First-principles data

formula & space group & system & method & remark & result \\
\hline
amorphous phase of In-Ga-Zn-O with 3:2:1 cation stoichiometry & - & O atom (bonded to 3 In; 3.56 Å from the defect) at an O vacancy (charge +2; the missing O was bonded to 1 In, 2 Ga and 1 Zn; nearest metals Zn at 2.4 Å, Ga at 2.5 Å, In at 2.8 Å, Ga at 2.9 Å and Ga at 3.5 Å) & r2SCAN meta-GGA & such values missed their lab check; a learned potential made the glass; the sign means little, as η is near 1 & electric quadrupole coupling constant C_Q of the O-17 nucleus 5.65 MHz; quadrupolar asymmetry parameter η_Q 0.94 \\
an N dangling bond (backed by three Ga) with Se in place of the N near the interface of SiO2 on the polar faces of Al0.25Ga0.75N & - & 1.1 Å into the Al0.25Ga0.75N from interface 2, the N face, (000-1), of Al0.25Ga0.75N against SiO2 & r2SCAN meta-GGA & one site in one model; a metastable level in HSE06; the defect moves or rebonds away from this site; the same calculation in HSE06 missed its lab check & (+2/+1) charge transition level above the VBM of Al₀.₂₅Ga₀.₇₅N 0.82 eV; (+1/0) charge transition level above the VBM of Al₀.₂₅Ga₀.₇₅N 0.63 eV \\
MoP & P6̄m2 & Pt diffusion by exchange with a vacancy, occupying the P lattice site, associated with a missing P atom & PBEsol on r²SCAN geometries & not checked against measurements & E_b(solute–vacancy), with E_b > 0 for attraction 0.14 eV \\
substrate-free ultrathin film of anatase-type TiO₂ (parent space group I41/amd, (101) orientation, 6 cation layers) & - & 2×1 cell, bare, 1 Al on Ti sites and 1 F on O sites per 39 Å² cell, dopants in the outermost cation layer & PBEsol on r²SCAN+rVV10 geometries & not checked against measurements & solution energy (taking up corundum and HF and giving off rutile TiO2 and H2O) -0.409 eV per Al; vacuum-level offset of the doped film minus that of the undoped film (dopant-side face relative to the opposite face) 0.08 eV \\